r²SCAN run on amorphous In-Ga oxide (In:Ga = 1:5), Ga atom (neighbours O at 1.78, 1.85, 1.91 and 1.96 Å; nearest metal In at 3.10 Å; 1.64 Å from the defect) at an O vacancy (charge +2; the missing O was bonded to 3 Ga; nearest metals Ga at 1.6 Å, Ga at 2.4 Å, Ga at 3.1 Å, In at 3.3 Å and Ga at 3.6 Å) (remark: such values missed their lab check; a learned potential made the glass; includes a lasting rearrangement of the glass) finished: C_Q (e²qQ/h) of ⁷¹Ga = 33.7 MHz, asymmetry parameter of the nuclear quadrupole interaction = 0.70
LAK on r²SCAN geometries run on amorphous indium-gallium oxide (1:2 In:Ga), Ga atom (bonded to 4 O; 2.40 Å from the defect) at interstitial H (charge +1; as a hydroxyl; nearest metals Ga at 2.2 Å, Ga at 2.4 Å, Ga at 2.5 Å, In at 2.9 Å and Ga at 3.3 Å) (remark: such values missed their lab check; a learned potential made the glass) finished: C_Q (e²qQ/h) of ⁷¹Ga = 27.1 MHz